Calculated properties

Within LAK on r2SCAN geometries, an O atom (bonded to 3 Ga; 3.78 Å from the defect) at an O vacancy holding one H (charge -1; as H on metal; the missing O was bonded to 3 Ga; nearest metals Ga at 1.3 Å, Ga at 1.6 Å, Ga at 2.6 Å, Ga at 3.5 Å and Ga at 3.5 Å) in amorphous Ga2O3 (remark: such values missed their lab check; a learned potential made the glass; metals trap two of the electrons, and in HSE06 such forms are almost never as stable as charge +1) is found to have an oxygen-17 quadrupolar coupling C_Q of 4.62 MHz. An O atom (bonded to 3 Zn; to 1 In and 2 Zn without the defect; 2.94 Å from the defect) at an O vacancy holding one H (charge -1; as H on metal; the missing O was bonded to 1 In, 1 Ga and 2 Zn; nearest metals Ga at 1.9 Å, Zn at 2.0 Å, Zn at 2.3 Å, In at 2.9 Å and Zn at 3.5 Å) in non-crystalline In–Ga–Zn oxide with [In]:[Ga]:[Zn] = 1:3:6 was studied in HSE06 on r2SCAN geometries (remark: such values missed their lab check; a learned potential made the glass; it may ionize in a larger cell; metals trap two of the electrons, and in HSE06 such forms are almost never as stable as charge +1), where its oxygen-17 quadrupolar coupling C_Q equals 5.34 MHz. Within r²SCAN, an O atom (bonded to 4 In; 3.27 Å from the defect) at an O vacancy (charge 0; the missing O was bonded to 3 In and 1 Zn; nearest metals Zn at 1.5 Å, In at 2.0 Å, In at 2.4 Å, In at 2.7 Å and In at 3.4 Å) in non-crystalline In–Ga–Zn oxide with [In]:[Ga]:[Zn] = 3:1:2 (remark: such values missed their lab check; a learned potential made the glass; includes a lasting rearrangement of the glass) is found to have an oxygen-17 quadrupolar coupling C_Q of -1.54 MHz and a quadrupolar asymmetry parameter ηQ of 0.64. Within HSE06 on r2SCAN geometries, an O atom (bonded to 1 In and 3 Zn; 3.11 Å from the defect) at an O vacancy holding one H (charge -1; as H on metal; the missing O was bonded to 4 Zn; nearest metals Zn at 1.9 Å, Zn at 2.1 Å, Zn at 2.1 Å, Zn at 2.8 Å and Zn at 3.0 Å) in non-crystalline In–Ga–Zn oxide with [In]:[Ga]:[Zn] = 1:1:4 (remark: such values missed their lab check; a learned potential made the glass; it may ionize in a larger cell; metals trap two of the electrons, and in HSE06 such forms are almost never as stable as charge +1; the sign means little, as η is near 1) is found to have an oxygen-17 quadrupolar coupling C_Q of 1.95 MHz. Within r²SCAN, an O atom (bonded to 1 In, 1 Ga and 2 Zn; 3.14 Å from the defect) at an O vacancy (charge 0; the missing O was bonded to 1 Ga and 2 Zn; nearest metals Zn at 1.5 Å, Ga at 1.7 Å, Zn at 1.9 Å, Zn at 3.2 Å and Zn at 3.5 Å) in amorphous phase of InGaZnO4 (3 K/ps quench) (remark: such values missed their lab check; a learned potential made the glass) is found to have an oxygen-17 quadrupolar coupling C_Q of -3.16 MHz and a quadrupolar asymmetry parameter ηQ of 0.23. An O atom (bonded to 1 In, 2 Ga and 1 Zn at 1.87 to 2.43 Å) in non-crystalline In–Ga–Zn oxide with [In]:[Ga]:[Zn] = 2:2:1 (defect-free quenched configuration #6) was studied in LAK on r2SCAN geometries (remark: such values missed their lab check; a learned potential made the glass; the sign means little, as η is near 1), where its oxygen-17 quadrupolar coupling C_Q equals -3.31 MHz. An O atom (bonded to 1 In and 3 Zn at 1.92 to 2.11 Å) in a-InZnO (In:Zn = 1:1) (defect-free quenched configuration #3) was studied in r2SCAN with semicore states (remark: such values missed their lab check; a learned potential made the glass), where its oxygen-17 quadrupolar coupling C_Q equals 1.72 MHz. An O atom (bonded to 1 Ga and 2 Zn at 1.82 to 2.05 Å) in amorphous In-Ga-Zn oxide (In:Ga:Zn = 1:3:2) (defect-free, quenched sample 3) was studied in r2SCAN with semicore states (remark: such values missed their lab check; a learned potential made the glass), where its oxygen-17 quadrupolar coupling C_Q equals 4.55 MHz.